{"formula": "alpha-GaN", "case": "pair made of B incorporated on the Ga sublattice and the Ga vacancy, M_tot = 1 μ_B at q = +2, M_tot = 0 μ_B at q = +1, metastable state at q = +1", "xc": "HISS", "remark": "the same atoms are lower as another defect; the spin is unsure; may be a broken-symmetry spin state; such barriers missed their lab check, and real ones can be far lower", "Marcus barrier for electron capture in charge state +2 [eV]": 1.70, "classical hole capture barrier at charge +1 from the configuration coordinate diagram [eV]": 0.03, "activation barrier for capture of a hole at charge +1, Marcus model [eV]": 0.03}
{"formula": "α-Al2O3", "sg": "R-3c", "case": "vacancy of Al, net spin 1 μB at charge -2 and 0 μB at charge -3", "xc": "DD-r2SCAN", "remark": "such barriers missed their lab check, and real ones can be far lower", "activation barrier for capture of a hole at charge -3, Marcus model [eV]": 0.27}
{"formula": "rutile TiO2", "case": "Ag incorporated on the Ti sublattice, M_tot = 0 μ_B at q = -1, M_tot = 1 μ_B at q = -2, metastable state at q = -2", "xc": "DD-r2SCAN", "remark": "the spin is unsure; a lower electronic state was found; depends on the cell's size; such barriers missed their lab check, and real ones can be far lower", "Marcus barrier for electron capture in charge state -1 [eV]": 0.39}
{"formula": "monoclinic ZrO2", "case": "Te incorporated on the O sublattice, O site, CN = 3 (Zr), d_avg = 2.09 Å, M = 0 μB (q = +2), 1 μB (q = +1), metastable at q = +1", "xc": "HSE", "remark": "it has rearranged away from the named sites; one charge is never the lowest (negative U); such barriers missed their lab check, and real ones can be far lower", "Marcus barrier for electron capture in charge state +2 [eV]": 0.02}
{"formula": "beta-Si3N4", "sg": "P63/m", "case": "interstitial Pt, net spin 1 μB at charge +1 and 0 μB at charge 0", "xc": "HSE", "remark": "the carrier changes its orbital on the way; one vibration describes it poorly; such barriers missed their lab check, and real ones can be far lower", "activation barrier for capture of a hole at charge 0, Marcus model [eV]": 0.07}
{"formula": "zinc-blende GaP", "sg": "F-43m, cubic", "case": "Ru incorporated on the Ga sublattice, N↑ − N↓ equivalent to 1 μB at q = 0 and 2 μB at q = -1", "xc": "HISS", "remark": "the spin is unsure; such barriers missed their lab check, and real ones can be far lower", "Marcus barrier for electron capture in charge state 0 [eV]": 0.83, "activation barrier for capture of a hole at charge -1, Marcus model [eV]": 1.79}
{"formula": "diamond cubic Si", "case": "Ca interstitial, N↑ − N↓ equivalent to 1 μB at q = +1 and 2 μB at q = 0", "xc": "HISS", "remark": "the spin is unsure; depends on the cell's size; such barriers missed their lab check, and real ones can be far lower", "Marcus barrier for electron capture in charge state +1 [eV]": 0.01}
{"formula": "α-quartz SiO2", "sg": "P3221", "case": "Hf on Si's site next to a vacancy of O, net spin 0 μB at charge 0 and 1 μB at charge -1", "xc": "HISS", "remark": "the same atoms are lower as another defect; such barriers missed their lab check, and real ones can be far lower", "Marcus barrier for electron capture in charge state 0 [eV]": 0.00}
{"formula": "ZrHfO4", "sg": "Pc, monoclinic", "case": "Co incorporated on the Hf sublattice, N↑ − N↓ equivalent to 4 μB at q = -1 and 3 μB at q = -2", "xc": "DD-r2SCAN", "remark": "a real capture probably passes through an excited state; the host also self-traps holes; such barriers missed their lab check, and real ones can be far lower", "activation barrier for capture of a hole at charge -2, Marcus model [eV]": 0.32}
{"formula": "ferroelectric orthorhombic HfO2", "case": "H interstitial, M_tot = 1 μ_B at q = 0, M_tot = 0 μ_B at q = -1, metastable state at q = 0", "xc": "HSE", "remark": "one charge is never the lowest (negative U); such barriers missed their lab check, and real ones can be far lower", "Marcus barrier for electron capture in charge state 0 [eV]": 0.21, "classical hole capture barrier at charge -1 from the configuration coordinate diagram [eV]": 0.15, "activation barrier for capture of a hole at charge -1, Marcus model [eV]": 0.02}
{"formula": "Si2N2O", "sg": "Cmc21, orthorhombic", "case": "Si vacancy, M_tot = 0 μ_B at q = -2, M_tot = 1 μ_B at q = -3, metastable state at q = -3", "xc": "HSE", "remark": "a lower electronic state was found; other motions may carry the capture; the carrier changes its orbital on the way; one vibration describes it poorly; such barriers missed their lab check, and real ones can be far lower", "activation barrier for capture of a hole at charge -3, Marcus model [eV]": 0.08}
{"formula": "cubic GaAs", "case": "Pt incorporated on the Ga sublattice, N↑ − N↓ equivalent to 0 μB at q = -1 and 1 μB at q = -2", "xc": "r²SCAN", "remark": "the spin is unsure; a lower electronic state was found; other motions may carry the capture; such barriers missed their lab check, and real ones can be far lower", "activation barrier for capture of a hole at charge -2, Marcus model [eV]": 0.88}
{"formula": "4H-SiC", "sg": "P63mc, hexagonal", "case": "Au incorporated on the Si sublattice, at the h site of Si, total magnetic moment 3 μ_B for q = 0 and 2 μ_B for q = -1", "xc": "r²SCAN", "remark": "such barriers missed their lab check, and real ones can be far lower", "Marcus barrier for electron capture in charge state 0 [eV]": 1.25, "classical hole capture barrier at charge -1 from the configuration coordinate diagram [eV]": 1.13, "activation barrier for capture of a hole at charge -1, Marcus model [eV]": 1.02}
{"formula": "cubic BAs", "case": "B vacancy, N↑ − N↓ equivalent to 3 μB at q = 0 and 2 μB at q = -1", "xc": "HISS", "remark": "the spin is unsure; the carrier changes its orbital on the way; such barriers missed their lab check, and real ones can be far lower", "Marcus barrier for electron capture in charge state 0 [eV]": 1.71, "activation barrier for capture of a hole at charge -1, Marcus model [eV]": 1.11}
{"formula": "monoclinic Ga2O3", "case": "Ag incorporated on the Ga sublattice, gallium site having 6 oxygen neighbours, mean distance 2.00 Å, excess of spin-up over spin-down worth 0 μB at charge +2 and 1 μB at charge +1", "xc": "HSE", "remark": "such barriers missed their lab check, and real ones can be far lower", "Marcus barrier for electron capture in charge state +2 [eV]": 2.28}
{"formula": "ZnGaInO4", "sg": "P2/m, monoclinic", "case": "pair made of Sn incorporated on the In sublattice and the O vacancy, cation-ordered, In site with 6 O neighbours (mean 2.19 Å) and O site with 3 In + 1 Zn neighbours (mean 2.12 Å), moment 1 μB in charge state +2 and 0 μB in charge state +1", "xc": "HSE", "remark": "one charge is never the lowest (negative U); the pair isn't bound at some charges; such barriers missed their lab check, and real ones can be far lower", "Marcus barrier for electron capture in charge state +2 [eV]": 0.00, "classical hole capture barrier at charge +1 from the configuration coordinate diagram [eV]": 0.23, "activation barrier for capture of a hole at charge +1, Marcus model [eV]": 0.24}
{"formula": "c-In2O3", "case": "pair made of the O vacancy and the O vacancy, M_tot = 1 μ_B at q = +3, M_tot = 0 μ_B at q = +2, metastable state at q = +3", "xc": "DD-r2SCAN", "remark": "one charge is never the lowest (negative U); the pair isn't bound at some charges; such barriers missed their lab check, and real ones can be far lower", "Marcus barrier for electron capture in charge state +3 [eV]": 0.35}
{"formula": "wurtzite ZnO", "sg": "P63mc, hexagonal", "case": "Zn vacancy, N↑ − N↓ equivalent to 2 μB at q = 0 and 1 μB at q = -1", "xc": "HSE", "remark": "the carrier changes its orbital on the way; such barriers missed their lab check, and real ones can be far lower", "Marcus barrier for electron capture in charge state 0 [eV]": 0.53, "activation barrier for capture of a hole at charge -1, Marcus model [eV]": 0.01}
{"formula": "diamond-cubic Ge", "sg": "Fd-3m, cubic", "case": "Ir on a lattice site, N↑ − N↓ equivalent to 0 μB at q = +1 and 1 μB at q = 0", "xc": "HSE", "remark": "other motions may carry the capture; the carrier changes its orbital on the way; such barriers missed their lab check, and real ones can be far lower", "Marcus barrier for electron capture in charge state +1 [eV]": 0.49}
{"formula": "HfSiO4", "sg": "I41/amd", "case": "vacancy of Si, net spin 2 μB at charge -2 and 1 μB at charge -3", "xc": "HSE", "remark": "one charge is never the lowest (negative U); the spin is unsure; the carrier changes its orbital on the way; such barriers missed their lab check, and real ones can be far lower", "Marcus barrier for electron capture in charge state -2 [eV]": 1.59, "activation barrier for capture of a hole at charge -3, Marcus model [eV]": 0.28}
{"formula": "zinc-blende InP", "sg": "F-43m, cubic", "case": "Si incorporated on the P sublattice, N↑ − N↓ equivalent to 1 μB at q = 0 and 0 μB at q = -1", "xc": "HSE", "remark": "from an extrapolated curve; such barriers missed their lab check, and real ones can be far lower", "Marcus barrier for electron capture in charge state 0 [eV]": 1.86, "classical hole capture barrier at charge -1 from the configuration coordinate diagram [eV]": 0.02, "activation barrier for capture of a hole at charge -1, Marcus model [eV]": 0.01}
{"formula": "2H-AlN", "case": "N antisite on the Al site, M_tot = 2 μ_B at q = -2, M_tot = 1 μ_B at q = -3, metastable state at q = -3", "xc": "r²SCAN", "remark": "the carrier moves to other atoms on the way, and a lower barrier may exist; such barriers missed their lab check, and real ones can be far lower", "activation barrier for capture of a hole at charge -3, Marcus model [eV]": 0.99}